DFT results

lanthanum zirconate (Cmc21, No. 36), (100)-oriented surface, terminated by La2Zr2O7 over La2Zr2O7, from the bulk band edges; DFT (r2SCAN); electron affinity: 1.15 eV
RbZn4(BO3)3 (P2/c, No. 13), (101)-oriented surface, terminated by 2 O over Zn and B, from the bulk band edges; hybrid DFT (HSE06); electron affinity: 2.82 eV
SrCuO2(O2) (P-1, No. 2), (011)-oriented surface, terminated by O over SrO, from the bulk band edges; hybrid DFT (HSE06); electron affinity: 3.89 eV
La3SbO3 (C2/m, No. 12), (100)-oriented surface, terminated by O over La2Sb, from the bulk band edges; DFT (r2SCAN); electron affinity: 1.67 eV
ordered Ba0.25Sr0.75ZrO3 (Pm, No. 6), (010)-oriented surface, terminated by BaSrO2 over O, from the bulk band edges; hybrid DFT (HSE06); electron affinity: -0.38 eV
C20H12FeN8Pd (P-1, No. 2), (001)-oriented surface, terminated by 2 H over N, from the bulk band edges; hybrid DFT (HSE06); electron affinity: 2.90 eV
BaGe2F6 (C2/c, No. 15), (001)-oriented surface, terminated by F over F and F, from the bulk band edges; hybrid DFT (HSE06); electron affinity: 1.57 eV
Cs(C2HO4)(C2H2O4)·2H2O (P-1, No. 2), (10-1)-oriented surface, terminated by half a plane of H over O, half a plane of H and Cs, from the bulk band edges; hybrid DFT (HSE06); electron affinity: 1.72 eV
KPO2F2 (Pnma), (100) surface, ending in half a plane of F over K, from the bulk band edges; hybrid DFT (HSE06); electron affinity: 0.92 eV
Ca2CuFeO3S (P4/nmm), (001) surface, ending in half a plane of Cu over S, from the bulk band edges; hybrid DFT (HSE06); electron affinity: 3.15 eV
Cu2HgSiSe4 (I-42m), (101) surface, ending in half a plane of Hg over Se, from the bulk band edges; DFT (r2SCAN); electron affinity: 4.63 eV
CuCrSe2 (R3m), (10-14) surface, ending in half a plane of Cu over Se, from the bulk band edges; DFT (r2SCAN); electron affinity: 4.82 eV
La6RhGe2S14 (P1, No. 1), (010)-oriented surface, terminated by S over S and La, from the bulk band edges; DFT (r2SCAN); electron affinity: 4.00 eV
ordered AgIn0.5Al0.5Te2 (I-4, No. 82), (101)-oriented surface, terminated by Ag over Te, from the bulk band edges; hybrid DFT (HSE06); electron affinity: 3.96 eV
C16H10AgClN2O4 (Pc), (10-2) surface, ending in 2 O over AgHCl, from the bulk band edges; r²SCAN+rVV10; electron affinity: 4.96 eV
BiRu2O6 (P-31m, No. 162), (10-11)-oriented surface, terminated by O over O and Ru, from the bulk band edges; DFT (r2SCAN); electron affinity: 5.73 eV